First-principles data

r²SCAN with half a core hole gives an O atom (of a hydroxyl; neighbours In at 2.13 Å (which has 6 O), In at 2.16 Å (6 O); H at 0.985 Å; 0.98 Å from the defect) at interstitial H (charge +1; as a hydroxyl; nearest metals In at 2.5 Å, In at 2.6 Å, In at 2.7 Å, In at 2.7 Å and Ga at 3.2 Å) in a-InGaO (In:Ga = 2:1) (convolved with a 1 eV broadening function, energies calibrated on the observed peak of ZnO) (remark: not checked against measurements; a learned potential made the glass) an O K-edge absorption cross section at the 1st of 2 peaks of 0.70 Mb and a cross section at the 2nd of 2 maxima in the O K-edge NEXAFS of 1.25 Mb.
RPBE//rev-vdW-DF2 predicts that dissociation of adsorbed SiH4 into SiH3* and H* on Si-terminated NbSi2(10-12) bearing 3.9 N(CH3)2 per nm² (supercell area of 1.53 nm²) (remark: the layer rearranges into a higher form than its reference, and a lower one may exist; any barrier to entering the layer is left out) has an E_TS − E(gas-phase reactant) of 0.63 eV.
rev-vdW-DF2 gives an ordered monolayer of the carboxylic acid C7H6O2 (R-COOH → RCOO* + ½ H2, R = phenyl) on bare Pd(111) substrate (remark: this kind of calculation missed its lab check; r2SCAN+rVV10's magnetism here may be an artefact; at one density or more, without spin, though the layer may be magnetic) a coverage Γ of lowest E per molecule (tested at 3.81, 4.36 and 5.09) of 5.09 molecules/nm².
r²SCAN+rVV10 predicts that the etch step *Zr + *OH + HCl(g) + H2O(g) → *Zr-Cl + H2O(g) + H2O(g) (HCl turning OH into H2O, with H2O as the proton's relay) on hydroxylated monoclinic ZrO2(-111) at 2.3 terminal OH nm⁻², 2.3 bridging OH nm⁻² and 2.3 H2O nm⁻² (cell area 1.33 nm²) has a vacuum-referenced highest occupied eigenvalue of the slab prior to the step of -6.65 eV, a vacuum-referenced lowest unoccupied eigenvalue of the slab prior to the step of -2.17 eV, a top of the slab's occupied states relative to vacuum at the end of the step, with any evolved gas removed of -6.85 eV and a vacuum-aligned lowest unoccupied level of the product slab, free of gaseous products of -2.41 eV.
HSE06 band edges on the r²SCAN+rVV10 line-up gives a shorted capacitor of wurtzite ZnO (0001) between WSi2(110) electrodes (8 cation planes thick, tetragonal WSi2 strained to fit the film, abrupt single-domain model) (remark: this method missed its lab check; the electrode is strained by up to 5.8%; carriers spilled into the film in r2SCAN+rVV10, so barriers and fields reflect a pinned band edge, not the interface) an electron barrier height for polarization directed away from the interface of -0.42 eV, an n-type Schottky barrier with polarisation pointing towards the interface of 0.75 eV, a depth of the valence-band maximum below the electrode Fermi level (P away from the interface) of 2.97 eV and an E_F − E_V at the interface that the polarisation points towards of 1.80 eV.
LAK on r²SCAN geometries predicts that an O atom (bonded to 1 In and 3 Zn; 3.15 Å from the defect) at an O vacancy with one H 2.6 Å away (charge +1; as H on metal; the missing O was bonded to 1 In and 3 Zn; the metals nearest to the vacant site are Zn at 2.4 Å, Zn at 2.6 Å, Zn at 2.7 Å, In at 2.9 Å and Zn at 3.1 Å) in a-InZnO (In:Zn = 1:5) (remark: such values missed their lab check; a learned potential made the glass; includes a lasting rearrangement of the glass) has an oxygen-17 quadrupolar coupling C_Q of -2.02 MHz.
r2SCAN gives Mo-doped Σ9 (114)[1-10] symmetric tilt grain boundary of fcc Ir (most open Ir substitutional site, solute coverage 1/1.25 nm⁻²) (remark: this method missed its lab check) a segregation energy ΔE_seg from a bulk Ir substitutional site (negative if bound) of -0.12 eV.
r2SCAN gives an O atom (bonded to 1 In, 1 Ga and 1 Zn at 1.84 to 2.12 Å) (the higher in coupling of 2 such) in amorphous InGaZnO_x (In/Ga/Zn molar ratio 1/3/6) (quenched, defect-free, sample ID 5) (remark: such values missed their lab check; a learned potential made the glass) an oxygen-17 quadrupolar coupling C_Q of 5.27 MHz and an asymmetry parameter η of the electric field gradient tensor of 0.12.
r²SCAN+rVV10 with PBEsol's Born charges and ε∞ gives layered perovskite Sr4Ti3O10 (Ruddlesden-Popper) with 1 La and 1 Na in place of Sr for every 2 formula units (lowest-energy arrangement among those sampled, no residual stress, space group P1, a ≤ b on the ideal RP lattice, single domain, 0 K, constant-strain conditions) (remark: this method missed its lab check; the Ruddlesden-Popper cell can't hold tilts that may lower it; the cell is polar, so this may be a frozen ferroelectric's response; its force constants are noisier than usual) a static relative permittivity ε_r (lowest principal value) of 25.9, a median eigenvalue of the static permittivity tensor ε_s of 128 and a static relative permittivity ε_r (maximum principal value) of 169.
HSE06 ΔSCF on r²SCAN geometries gives Mg on Si's site next to interstitial C in 4H-SiC in P63mc (4H polytype, charge -2, on the Si site with 4 C at 1.88 to 1.89 Å and the C site with 4 Si at 1.88 to 1.90 Å, atom: C with 1 C at 1.34 Å, 2 Si at 1.77 to 1.85 Å and 1 Mg at 2.17 Å, part of the defect) (remark: such values missed their lab check) a C 1s core-level shift with respect to the site-averaged pristine bulk value of -1.28 eV.
HSE06 on r²SCAN geometries predicts that an O atom (bonded to 3 Ga at 1.83 to 1.98 Å) (the higher in coupling of 2 such) in a-GaZnO (Ga:Zn = 5:1) (quenched, defect-free, sample ID 7) (remark: such values missed their lab check; a learned potential made the glass) has an oxygen-17 quadrupolar coupling C_Q of 5.49 MHz.
DD-r²SCAN gives the H(i)–Vac(Ga) complex in monoclinic Ga2O3 (at the Ga site with 4 O neighbors (average distance 1.84 Å), spin moment 1 μB in the -1 charge state and 0 μB in the -2 charge state, with the -1 charge state in a metastable structure) a generalized coordinate change ΔQ, charge states -1/-2 of 2.57 amu^½ Å and a ΔR_max between charge states -1 and -2 of 0.15 Å.
LC-ωPBE-D3(BJ)/SMD//B3LYP-D4 predicts that aqueous-phase scission of the titanium–oxygen bond in Ti(OH)3-OTi(OH)3 (a molecular model for TiO2) by HBr (explicit solvation by 3 extra waters, 1 molar etchant in preassociated form, bond from metal to entering group formed first) (remark: this method missed its lab check; includes the metal's uptake of water; the metal may hold too few waters; forms with a further bridge, which can be much lower, were left out) has a Gibbs free energy of association of the separated reactants into the reactant complex at 25 °C of -30.5 kJ mol⁻¹, a Gibbs energy of activation Δ‡G for TS1 measured from the isolated reactants (formation of the Ti-Br bond, 25 °C) of 9.2 kJ mol⁻¹, a relative free energy of the pre-cleavage intermediate carrying a new non-aqua ligand on the metal (25 °C, sum of isolated reactants set to zero) of -8.1 kJ mol⁻¹ and a Gibbs free energy of the product complex relative to the separated reactants at 25 °C of 10.3 kJ mol⁻¹.
RPBE//r²SCAN+rVV10 gives the etch step F2(g) → 2 F (together on a further Si), with the surface's Si-Si and Si-H parted, and Si-H formed (the first reaction of F2 near the Si-Si dimer bond of (*Si)2(*SiH)SiF) on silicon (100)-(2×1) with a single hydrogen on each dimer atom (1.18 nm² supercell) (remark: not checked against measurements) an E_ads before reaction (negative = bound) of 0.06 eV.
PBE0-D3(BJ)//ωB97X-D3(BJ) gives the reactant complex of the gas-phase abstraction Ti(CH3)2Cp2 + Cl → Ti(CH2)(CH3)Cp2 + HCl (in the doublet electronic state) (remark: not checked against measurements) a 298 K enthalpy referenced to the isolated reactants of -73.3 kJ mol⁻¹.
harmonic transition-state theory on RPBE//rev-vdW-DF2 gives Ru(CH2CHCHCH2)(CO)3(a) → Ru(CH2CHCHCH2)(CO)2(a) + CO(a) on Ru(0001) precovered with 1.9 × 10¹⁴ CH2CHCHCH2/cm² (supercell area of 1.59 nm²) (remark: may be too fast, as any rise to the separated fragments isn't counted) a log₁₀ of the reaction probability per gas-surface collision at 300 °C, without blocking by the layer of 0.0.
LAK on r²SCAN geometries predicts that InGaZnO4 (R3m) doped with germanium to 4.9×10²⁰ atoms/cm³ (4% of the indium sites) (crystalline, separate Ga and Zn layers, periodic dopants (q = 0), undoped r2SCAN cell, w/o SOC) (remark: the same calculation in HSE06 missed its lab check) has a shift of the absorption onset to higher energy on filling the rigid bands of the undoped host with as many electrons of 0.766 eV, an electron optical mass (pristine host, rigid-band model, same carrier concentration) of 0.359 m0 and an unscreened plasmon energy of the undoped host at matched electron density in the rigid-band approximation (RBA) of 1.37 eV.
r2SCAN predicts that a suspended (11-20)-oriented film, 0.43 nm in thickness, of Al3Ir in P6_3/mmc (2 atomic layers thick, [0001] transport direction, T = 300 K) (remark: not checked against measurements) has a ballistic conductance per unit width for a Fermi level shift of -0.2 eV of 2.85 G₀/nm, a ballistic conductance per unit width for a Fermi level shift of -0.1 eV of 2.76 G₀/nm, a ballistic conductance per unit width for a Fermi level shift of +0.1 eV of 3.74 G₀/nm and a ballistic conductance per unit width for a Fermi level shift of +0.2 eV of 3.65 G₀/nm.
PBEsol on r²SCAN+rVV10 geometries predicts that a free-standing (-111) film of 6 cation layers cut from monoclinic (P21/c) Hf0.5Zr0.5O2 (Hf and Zr in alternate planes, with 2 H2O taken up on each face, doped with 2 Gd for Hf and 1 O vacancy per 44 Å² cell, dopants in the second cation layer at the face with the higher vacuum level before doping) (remark: the same calculation in r2SCAN+rVV10 missed its lab check) has a segregation energy relative to the film center (negative if favorable) of -0.257 eV per Gd.
rev-vdW-DF2//r²SCAN+rVV10 gives the reaction Hf(NMe2)3* + F* → Hf vacancy + HfF(NMe2)3(g) at a top Hf atom (originally bonded to 6 F) on amorphous HfF4 (a-HfF4) (1.39 nm² supercell) (remark: not checked against measurements; a state may be metastable; one site of one small amorphous model) a desorption energy of the etching product of 2.49 eV.
DD-PBE0 on HSE06 geometries gives W on In's site next to interstitial F in InGaZnO4 in P2/m (Ga and Zn ordered in rows, charge +1, spin 1/2, on the In site with 6 O at a mean 2.19 Å, about Cs symmetry, nucleus: Zn with 4 O at 1.96 to 2.05 Å, 3.52 Å from the atom with the most spin, mean of 2 alike) (remark: sensitive to the k-mesh) a C_Q(⁶⁷Zn) of 11.1 MHz and an integrated spin magnetization in the atom's Voronoi volume of 0.001 electrons.
HSE06 predicts that the Vac(N)–S(N) complex in c-BN (charge +1, spin 1/2, about Cs symmetry, nucleus: B with 4 N at 1.55 to 1.56 Å, 2.48 Å from the atom with the most spin, mean of 3 alike) (remark: a lower, rearranged state exists) has an e²qQ/h for ¹¹B of 0.26 MHz, a η_Q of 0.78, an integrated spin magnetization in the atom's Voronoi volume of 0.008 electrons, a s-orbital spin population in the atom's PAW sphere of 0.002 electrons and a site-projected net spin of p character (PAW sphere) of 0.004 electrons.
ωB97M-V/SMD//B3LYP-D4 predicts that Al-N bond breaking by H2O in the water-solvated AlCl2(H2O)-NH2 cluster model of AlN (hydrolyzed in pure water, 3 more waters included explicitly) (remark: this method missed its lab check; includes the metal's uptake of water; the metal may hold too few waters) has a Gibbs free energy of association of the separated reactants into the reactant complex at 25 °C of -6.3 kJ mol⁻¹, a Gibbs free energy of activation for Al–N bond cleavage at 25 °C relative to the separated reactants of 31.8 kJ mol⁻¹ and a Gibbs free energy of the product complex relative to the separated reactants at 25 °C of -17.5 kJ mol⁻¹.
LAK on r²SCAN geometries gives an In atom (with a share of the trapped electrons; neighbours O at 2.12, 2.19, 2.19, 2.32 and 2.34 Å; nearest metal In at 2.87 Å; 2.07 Å from the defect) at an O vacancy holding one H (charge -1; as H on metal; the missing O was bonded to 3 In; nearest metals In at 1.8 Å, In at 2.1 Å, In at 2.7 Å, In at 3.5 Å and In at 3.6 Å) in a-InZnO (In:Zn = 2:1) (remark: such values missed their lab check, which had only other elements; a learned potential made the glass; it may ionize in a larger cell; metals trap two of the electrons, and in HSE06 such forms are almost never as stable as charge +1) a ¹¹⁵In quadrupole coupling C_Q (eQV_zz/h) of 170 MHz and an asymmetry parameter η of the electric field gradient tensor of 0.78.
PBE0-D3(BJ)//ωB97X-D3(BJ) gives HfI4 + Al(C2H5)3 → Hf(C2H5)I3 + Al(C2H5)2I (gas-phase ligand exchange) (remark: not checked against measurements) a molar reaction enthalpy Δ_rH at T = 298 K of 4.9 kJ mol⁻¹.
HSE06 predicts that the oxygen vacancy with 2 added fluorine atoms near the interface of Al2O3 on As-terminated GaAs(001) (1.8 Å into amorphous Al2O3 from interface 1, the upper As-terminated GaAs(001) face against Al2O3) (remark: one site in one model; shallow levels aren't counted) has a stable charge from the valence band maximum to the conduction band minimum of GaAs of 0.00 e.
transition-state theory on HSE06-D3(BJ)//r²SCAN+rVV10 gives the etch step (*N)SiF3 + HCl(g) → *NH + SiClF3(g) (HCl breaking the last Si-N back bond; once the site has reacted with 2 HF) on OH/NH-terminated β-Si3N4(0001) (6.0 OH/nm², 6.0 NH/nm²) (cell area 1.50 nm²) (remark: r2SCAN+rVV10 missed its lab check on barriers; a higher saddle may lie on the way; a proton is already shared or passed in the adsorbed state; other bonds change too; the reference surface relaxed to a lower form; the surface is metastable, as it has a lower form) a log10 of the rate constant in s⁻¹ for passage from the adsorbed state through the TS at 25 °C of -10.9, a log10 of the rate constant in s⁻¹ for passage from the adsorbed state through the TS at 250 °C of -0.7 and a log10 of the rate constant in s⁻¹ for passage from the adsorbed state through the TS at 600 °C of 4.8.
DD-PBE0 on HSE06 geometries predicts that Hf on Al's site next to Zr on Al's site in wurtzite AlN in P63mc (charge 0, spin 1, about Cs symmetry, nucleus: Al with 4 N at 1.82 to 1.90 Å, 3.22 Å from the atom with the most spin, mean of 2 alike) (remark: the ground state is unsure; the isotropic part lacks core polarization) has an isotropic hyperfine parameter a for ²⁷Al of 15.0 MHz and a b(²⁷Al) = (A_∥ − A_iso)/2 of 1.00 MHz.
HSE06 predicts that Sn on Hf's site next to interstitial N in monoclinic HfO2 in P21/c (charge 0, spin 1/2, about C1 symmetry, nucleus: Sn with 5 O at 2.02 to 2.14 Å and 1 N at 2.09 Å, part of the defect, 2.09 Å from the atom with the most spin) (remark: the isotropic part lacks core polarization) has an isotropic component of the tin-119 hyperfine tensor of 234 MHz and an anisotropic ¹¹⁹Sn hyperfine coupling constant b (A∥ = a + 2b) of 6.14 MHz.
r2SCAN predicts that an In atom (bonded to 6 O at 2.08 to 2.58 Å) in amorphous InGaZnO_x (In/Ga/Zn molar ratio 2/1/1) (quenched, defect-free, sample ID 8) (remark: such values missed their lab check, which had only other elements; a learned potential made the glass) has a ¹¹⁵In quadrupole coupling C_Q (eQV_zz/h) of 233 MHz and an asymmetry parameter η of the electric field gradient tensor of 0.35.
rev-vdW-DF2 predicts that the reaction Al(N(CH3)2)3I* → Al(N(CH3)2)2I* + N(CH3)2* on Al/Cu-terminated η2-CuAl(001) (axes b < c < a) (remark: this method missed its lab check; DFT didn't follow the whole path) has an E_a from the adsorbed reactant of 0.81 eV.
PBEsol at r²SCAN's lattice predicts that the Zn(Ga)–Si(In) complex in CuAu-I ordered InGaAs2 in P-4m2 (In and Ga in alternate (001) planes (the real alloy is mostly random), charge 0, C1 symmetry, local vibrational mode: the highest of 3) has a harmonic vibrational frequency (64-site supercell, single k-point) of 357 1/cm.